DFT results

Y2O2Te [I4/mmm] / r2SCAN+rVV10 / shear modulus 45 GPa / Young's modulus 116 GPa
Cr5Ga [Cmmm] / r²SCAN / shear modulus 114 GPa / Young's modulus 255 GPa